hydroxylated α-Al2O3(1-102), with 4.1 terminal OH and 4.1 bridging OH per nm², after replacing 8.2 OH per nm² by Cl, reaction OH(surface) + HCl(g) → Cl(surface) + H2O(g), simulation cell with a 1.22 nm² cross-section parallel to the surface by r²SCAN+rVV10 (remark: not checked against measurements; a rebuilt layer, which a real surface needn't reach; the starting surface has a lower form) → mean reaction energy (from zero up to this coverage) 0.30 eV, mean reaction energy (from 5.8 per nm² up to this coverage) 0.84 eV
wurtzite Al0.86B0.14N(0001) sandwiched between short-circuited Ti(0001) electrodes, thickness: 8 cation planes, alloy ordering: zigzag chains of the minority cation, electrodes: hcp Ti strained to the film, domain state: single by r²SCAN+rVV10 (remark: not checked against measurements; an electrode reconstructed; an interface reacted) → out-of-plane polarization in the film's middle as a share of the bulk's 101 %
Si(100)-(2×1), with one H on each dimer atom, reaction Si-H* + SiH3Me → Si-SiH2Me* + H2 (ligand exchange on a hydrogen-ended surface), 1.18 nm² cell by r²SCAN+rVV10 → length of the new Si-Si bond in the product 2.34 Å
amorphous Ga-Zn oxide (Ga:Zn = 1:1), Ga atom (bonded to 4 O; 3.52 Å from the defect) at an O vacancy holding one H (charge -1; as H on metal; the missing O was bonded to 2 Ga and 1 Zn; nearest metals Ga at 1.8 Å, Ga at 1.8 Å, Zn at 2.4 Å, Zn at 3.0 Å and Zn at 3.3 Å) by r2SCAN (remark: such values missed their lab check; a learned potential made the glass; metals trap two of the electrons; the sign means little, as η is near 1) → quadrupole coupling C_Q of ⁷¹Ga 10.1 MHz, field-gradient asymmetry η 0.95
the gas-phase protolysis MoCl2F2 + HF → MoClF3 + HCl by ωB97M-V//ωB97X-D3(BJ) (remark: this method missed its lab check on activation energies) → activation enthalpy at 298 K (from separated reactants, triplet path) 34.6 kJ/mol
ordered Hf0.5Zr0.5O2 in Pc, pair made of O-site C and Hf-site Sc, polar orthorhombic phase, Hf and Zr in alternate (001) planes, charge +2, spin 1/2, on the O site with 1 Hf and 2 Zr at a mean 2.11 Å, about C1 symmetry, nucleus: C with 2 O at 1.36 to 1.41 Å, 1 Zr at 2.22 Å, 1 Sc at 2.26 Å and 1 Hf at 2.66 Å, part of the defect and with the most spin by HSE06 → principal ¹³C hyperfine value (smallest in size) 4.05 MHz, principal ¹³C hyperfine value (middle in size) 7.77 MHz, principal ¹³C hyperfine value (largest in size) 188 MHz, core-polarization part of the isotropic ¹³C hyperfine coupling -67.4 MHz
amorphous phase of In-Ga-Zn-O with 1:3:6 cation stoichiometry, O atom (bonded to 4 Zn; 3.50 Å from the defect) at interstitial H (charge +1; as a hydroxyl; nearest metals Ga at 2.4 Å, Ga at 2.5 Å, Zn at 2.8 Å, In at 3.4 Å and Zn at 3.5 Å) by r2SCAN (remark: not checked against measurements; a learned potential made the glass; without the cell's charged background, about 0.2 eV higher per unit of positive charge; with the core hole its sign may differ) → initial-state O 1s binding-energy shift (relative to its element's mean in the defect-free film) -0.32 eV, initial-state O 1s binding-energy shift (relative to the same atom without the defect) 0.13 eV
(001) surface of SnF4, reaction Sn* + 4 F* + 4 HCOOH(g) → Sn vacancy + Sn(HCOO)4(g) + 4 HF(g) at a top Sn atom (originally bonded to 6 F), simulation cell with a 1.65 nm² cross-section parallel to the surface by rev-vdW-DF2//r²SCAN+rVV10 (remark: r2SCAN+rVV10 missed its lab check on which materials etch) → overall reaction energy per atom removed 2.90 eV
As-terminated In0.5Ga0.5As(001)/Al2O3 heterostructure, added O atom (bonded to 1 As at 1.79 Å and 1 In at 2.08 Å with an angle of 125°; 1.5 Å into the In0.5Ga0.5As from the interface) at an As dangling bond (backed by one As, one Ga and one In) with O in place of the As (charge 0; 1.5 Å into the In0.5Ga0.5As from the interface) in a stack by r²SCAN ΔSCF on HSE06 geometries (remark: atoms' shifts narrowly missed their lab check; one small model of the interface; the alloy is an ordered stand-in; includes this model's interface dipole) → core-level O 1s binding-energy shift (relative to the mean line inside the amorphous Al2O3 without the defect) -3.08 eV
interstitially incorporated Ti in amorphous SiO2, 0 charge state, average over supercells by r2SCAN (remark: not checked against measurements; a learned potential made the glass; may be too low, as a lower state was found; a lower path may be missing; a saddle is unconfirmed) → barrier to migrate 10 Å from its lowest site 2.97 eV
zinc blende ZnSe in F-43m, Zn-site Ge, M_tot = 0 μ_B at q = +2, M_tot = 1 μ_B at q = +1 by r2SCAN (remark: from an extrapolated curve; such barriers missed their lab check, and real ones can be far lower) → classical capture barrier from the configuration-coordinate curves (electron capture at charge +2) 0.23 eV
WS2, recoiling W atom, 2H polytype, bonded to 6 S, 150-atom cell at 0 K, at r2SCAN+rVV10's lattice, kicked along [-0.32 1 -0.68 -0.47], 16° from pointing at a bonded neighbour, on a line that passes 0.7 Å from the S atom 2.3 Å ahead by r²SCAN molecular dynamics → farthest excursion of the struck atom (after a recoil of 6.91 eV) 0.86 Å, farthest excursion of the struck atom (after a recoil of 11.9 eV) 1.54 Å, farthest excursion of the struck atom (after a recoil of 17.2 eV) 3.01 Å, farthest excursion of the struck atom (after a recoil of 18.8 eV) 3.42 Å, farthest excursion of the struck atom (after a recoil of 20.6 eV) 3.78 Å
SiH3SiHSiH3 adsorbate on Ni/Si-terminated NiSi(111) with a preadsorbed dmap density of 1.9 nm⁻², 1.54 nm² cell, dmap: 1-dimethylamino-2-propoxide by rev-vdW-DF2 (remark: this method missed its lab check on clean surfaces; the layer has a lower arrangement that the search missed; the clean surface's cell may differ in width) → change in adsorption energy from the clean surface (positive if weaker) 0.34 eV
single Zr atom on freestanding h-BN monolayer with a 21.8° tilt grain boundary of pentagon-heptagon (5-7) pairs containing N-N bonds by rev-vdW-DF2 on r²SCAN+rVV10 geometries (remark: the same calculation in r2SCAN+rVV10 missed its lab check; the highest hop lies on one face, not in the crossing) → energy relative to the free atom (at the transition state for passing through) -0.80 eV, energy relative to an adatom on the pristine sheet (at the transition state for passing through) 0.29 eV
Σ5 (310)[001] symmetric tilt grain boundary in bcc Mo, tension normal to the boundary at 0 K, lateral lattice fixed, 52-site bicrystal, minimum width 5.2 Å, boundary spacing 13 Å, 520 eV cutoff by r2SCAN → mean lateral stress (at the highest normal stress, tension positive) 16.6 GPa, shear stress on the boundary plane (at the highest normal stress) 0.0 GPa
hydroxyl-covered monoclinic ZrO2(-111) with a bridging OH density of 4.5 × 10¹⁴ cm⁻², C atom (bonded to 2 H and 2 C) of intact adsorbed (3-aminopropyl)triethoxysilane, adsorption density 0.75 nm⁻² by r²SCAN ΔSCF on r²SCAN+rVV10 geometries (remark: not checked against measurements; a bond of the surface opens) → core-level C 1s binding-energy shift (relative to C bonded to 2 H and 2 C in gaseous APTES) -0.04 eV, initial-state part of the C 1s shift (relative to C bonded to 2 H and 2 C in gaseous APTES) 0.86 eV, final-state (screening) part of the C 1s shift (relative to C bonded to 2 H and 2 C in gaseous APTES) -0.90 eV